Zn26SnO27 [F-43m, no. 216]
functional: a fit to the RPA's screening (on r2SCAN's bands)
screening wave vector: 1.29 Å⁻¹

Mg3Hg2Se5 [Cmc21, no. 36]
functional: DD-r2SCANH with spin-orbit coupling
calculated energy band gap: 2.42 eV

aluminium tantalate [Pbcn, no. 60]
functional: DFT-r2SCAN
density: 7.52 g/cc
formation energy with respect to competing phases: -28 meV per atom
cohesive energy: 7.01 eV atom⁻¹
experiment: density = 7.47 g/cm³ (alumotantite)

La4CoSn8 [Pmm2, no. 25]
functional: DFT-r2SCAN
heat of formation: -0.65 eV atom⁻¹

MgVO3 [Cmcm, no. 63]
functional: r2SCAN+U
G: 37 GPa
Young's modulus of elasticity: 100 GPa

LuIn7Se20 [Cm, no. 8]
functional: r2SCAN+rVV10
average volume per atom: 27.8 Å^3/atom

LaYO2(O2) [Cm, no. 8]
functional: r2SCAN+rVV10
net magnetization: 0.00 Bohr magnetons per atom

Bi7WSb24S48 [Cm, no. 8]
functional: r2SCAN+rVV10
remark: the magnetic order is undecided
largest local moment: 1.51 μ_B
net magnetization: 0.02 T
energetic preference for ferromagnetism over the lowest-lying alternative ordering: -1 meV per magnetic atom

Tb2NiBi4 [P-4m2, no. 115]
functional: r2SCAN+rVV10
density: 10.82 g/cc
formation energy with respect to competing phases: 24 meV per atom
density of states at the Fermi level: 0.42 per eV per atom

rock-salt ZrN [Fm-3m]
functional: DFT-r2SCAN
density: 7.25 g/cc
formation energy with respect to competing phases: 16 meV per atom
cohesive energy: 7.17 eV atom⁻¹
density of states at the Fermi level: 0.32 per eV per atom
experiment: density = 7.09 g/cm³ (cubic, 298 K), cohesive energy = 335 kcal/mol, or 7.26 eV per atom

Fe13Ga3 [Amm2, no. 38]
functional: DFT-r2SCAN
density: 8.02 g/cc
formation energy with respect to competing phases: 15 meV per atom
cohesive energy: 4.41 eV atom⁻¹
density of states at the Fermi level: 0.57 per eV per atom

Rh2CuSn2 [Pmma, no. 51]
functional: r2SCAN+rVV10
net magnetization: 0.00 Bohr magnetons per atom